Computed values

InTaO4 (010)/trigonal SiO2 (10-10) heterointerface; r2SCAN+rVV10 with HSE06 band edges; valence band offset (InTaO4 relative to SiO2) -0.534 eV; conduction band offset (InTaO4 relative to SiO2) -3.04 eV
KErS2 (0001)/SnSe2 (0001) heterointerface; r2SCAN+rVV10 with HSE06 band edges (remark: 4f levels left out); valence band offset (KErS2 relative to SnSe2) 0.709 eV; conduction band offset (KErS2 relative to SnSe2) 2.64 eV
Rb2PtCl6 (110)/InP (110) heterointerface; r2SCAN+rVV10 with HSE06 band edges; valence band offset (Rb2PtCl6 relative to InP) -1.82 eV; conduction band offset (Rb2PtCl6 relative to InP) -0.185 eV
I-42d AgGaTe2(103) on Cmc21 K2S3(110); r2SCAN+rVV10 with HSE06 band edges; valence band offset (AgGaTe2 relative to K2S3) 0.0307 eV; conduction band offset (AgGaTe2 relative to K2S3) -1.28 eV
tetragonal ZrO2 (100)/Ba2HfS4 (001) heterointerface, lattice match 2; r2SCAN+rVV10 with HSE06 band edges; valence band offset (ZrO2 relative to Ba2HfS4) -2.02 eV; conduction band offset (ZrO2 relative to Ba2HfS4) 2.05 eV
BaO2 (001)/hexagonal GaN (10-10) heterointerface, lattice match 2; r2SCAN+rVV10 with HSE06 band edges; valence band offset (BaO2 relative to GaN) -0.332 eV; conduction band offset (BaO2 relative to GaN) 0.326 eV
R-3m RbLaO2(10-14) on Pm-3m SrTiO3(110), fit 2; r2SCAN+rVV10 with HSE06 band edges; valence band offset (RbLaO2 relative to SrTiO3) 1.70 eV; conduction band offset (RbLaO2 relative to SrTiO3) 3.11 eV
Pnma SrHfO3(010) on Fd-3m Ge(100); r2SCAN+rVV10 with HSE06 band edges; valence band offset (SrHfO3 relative to Ge) -3.52 eV; conduction band offset (SrHfO3 relative to Ge) 1.55 eV [experimental value: the interface of SrHfO3 with Ge: valence band offset = 3.27 eV (Ge's edge is the higher)]
I4/mmm Bi2O2Se(103) on P-3m1 CaMg2Sb2(0001); r2SCAN+rVV10 with HSE06 band edges; valence band offset (Bi2O2Se relative to CaMg2Sb2) -1.35 eV; conduction band offset (Bi2O2Se relative to CaMg2Sb2) -1.58 eV
AlInAs2 (100) [zincblende (110)]/CuGaS2 (101) heterointerface, lattice match 3; r2SCAN+rVV10 with HSE06 band edges; valence band offset (AlInAs2 relative to CuGaS2) 0.508 eV; conduction band offset (AlInAs2 relative to CuGaS2) -0.277 eV
SnS2 (0001)/RbSmO2 (0001) heterointerface; r2SCAN+rVV10 with HSE06 band edges (remark: 4f levels left out); valence band offset (SnS2 relative to RbSmO2) -1.40 eV; conduction band offset (SnS2 relative to RbSmO2) -4.00 eV
BaZnF4 (010)/Cs2HgO2 (001) heterointerface; r2SCAN+rVV10 with HSE06 band edges; valence band offset (BaZnF4 relative to Cs2HgO2) -3.45 eV; conduction band offset (BaZnF4 relative to Cs2HgO2) 0.304 eV
orthorhombic BaTiO3 (100)/tetragonal PbTiO3 (100) heterointerface; r2SCAN+rVV10 with HSE06 band edges; valence band offset (BaTiO3 relative to PbTiO3) -1.09 eV; conduction band offset (BaTiO3 relative to PbTiO3) -0.437 eV
AgInSe2 (110)/RbNdS2 (10-14) heterointerface, lattice match 2; r2SCAN+rVV10 with HSE06 band edges (remark: 4f levels left out); valence band offset (AgInSe2 relative to RbNdS2) 0.807 eV; conduction band offset (AgInSe2 relative to RbNdS2) -1.39 eV
TiP2S6 (110)/ZrGeO4 (001) heterointerface; r2SCAN+rVV10 with HSE06 band edges; valence band offset (TiP2S6 relative to ZrGeO4) 2.27 eV; conduction band offset (TiP2S6 relative to ZrGeO4) -1.23 eV
CaI2 (0001)/Li2O (111) heterointerface; r2SCAN+rVV10 with HSE06 band edges; valence band offset (CaI2 relative to Li2O) -1.70 eV; conduction band offset (CaI2 relative to Li2O) -4.09 eV